Calculated properties

Q: What does LDA give for WSn3Se8 [P2/m, no. 10] (remark: doubtful: it includes the strain energy of another functional's geometry)?
A: The formation enthalpy is -0.29 eV per atom.

Q: What does r²SCAN give for Hf2MnCdC [P4/mmm] (remark: doubtful: a missing or small moment may come from starting with too little spin, or none)?
A: The formation enthalpy is -0.27 eV per atom.

Q: What does SevenNet-0 (machine-learned potential) give for RbKZnSe [F-43m, no. 216]?
A: The formation enthalpy is -0.53 eV per atom.

Q: What does HSE06 give for W2Mo2SeTe7 [P3m1] (remark: doubtful: it includes the strain energy of another functional's geometry)?
A: The formation enthalpy is -0.27 eV per atom.

Task: estimate the HSE06 result for Ba2CuO2F2 [I4/mmm, no. 139] (remark: doubtful: it includes the strain energy of another functional's geometry).
Answer: formation enthalpy -2.66 eV per atom

Q: What does r²SCAN give for MnFe [C2/m, no. 12] (remark: doubtful: a missing or small moment may come from starting with too little spin, or none)?
A: The formation enthalpy is 0.54 eV per atom.

Q: What does LDA give for MoIr2 [P6/mmm, no. 191] (remark: doubtful: it includes the strain energy of another functional's geometry)?
A: The formation enthalpy is -0.05 eV per atom.

Q: What does PET-OMat-S (machine-learned potential) give for Ni2AgCu5 [C2/m]?
A: The formation enthalpy is 0.07 eV per atom.

Task: estimate the r²SCAN result for WIr2 [C2/m, no. 12].
Answer: formation enthalpy -0.22 eV per atom

Q: What does N12 give for Ga3AsBi2 [P4/mmm, no. 123]?
A: The formation enthalpy is -0.01 eV per atom.

Q: What does LDA give for Sb3GaS4Te2 [Cm, no. 8] (remark: doubtful: it includes the strain energy of another functional's geometry)?
A: The formation enthalpy is -0.11 eV per atom.

Q: What does PBEsol give for ScSe2 [Pmmn, no. 59]?
A: The formation enthalpy is -1.36 eV per atom.